We ran transition-state theory on PBEsol with r²SCAN+rVV10's prefactor on Cu_1 on W(110) (remark: the same calculation in r2SCAN+rVV10 missed its lab check on barriers) and found that its adatom hop rate per path along the easy diffusion direction at 25 °C is 2.3e+06 s⁻¹, its adatom hop rate per path along the easy diffusion direction at 100 °C is 3e+07 s⁻¹, its adatom hop rate per path along the easy diffusion direction at 250 °C is 5.5e+08 s⁻¹ and its adatom hop rate per path along the easy diffusion direction at 400 °C is 2.8e+09 s⁻¹.
When a single Ru adatom on the Cu(100) surface whose outermost layer is one-quarter Al is calculated with transition-state theory on RPBE with r²SCAN+rVV10's prefactor (remark: not checked against measurements; a lower route may have been missed; the added element's arrangement is assumed), the adatom hop rate per path along the easy diffusion direction at 25 °C is 0.00023 s⁻¹, the adatom hop rate per path along the easy diffusion direction at 100 °C is 0.41 s⁻¹, the adatom hop rate per path along the easy diffusion direction at 250 °C is 2100 s⁻¹ and the adatom hop rate per path along the easy diffusion direction at 400 °C is 230000 s⁻¹.
We ran transition-state theory on PBEsol with r²SCAN+rVV10's prefactor on an individual copper atom adsorbed on Ru(0001) with 1/4 ML of copper embedded in the first atomic layer (remark: not checked against measurements; the added element's arrangement is assumed) and found that its adatom hop rate per path along the easy diffusion direction at 25 °C is 2.7e+08 s⁻¹, its adatom hop rate per path along the easy diffusion direction at 100 °C is 1.6e+09 s⁻¹, its adatom hop rate per path along the easy diffusion direction at 250 °C is 1.2e+10 s⁻¹ and its adatom hop rate per path along the easy diffusion direction at 400 °C is 3.8e+10 s⁻¹.
We ran transition-state theory on r²SCAN+rVV10 with RPBE's prefactor on a single Cu adatom on fcc Co(111) (remark: this method missed its lab check on barriers; only a scale, as the barrier is under 3 kT) and found that its adatom hop rate per path along the easy diffusion direction at 25 °C is 1.7e+11 s⁻¹, its adatom hop rate per path along the easy diffusion direction at 100 °C is 2.7e+11 s⁻¹, its adatom hop rate per path along the easy diffusion direction at 250 °C is 4.6e+11 s⁻¹ and its adatom hop rate per path along the easy diffusion direction at 400 °C is 6.1e+11 s⁻¹.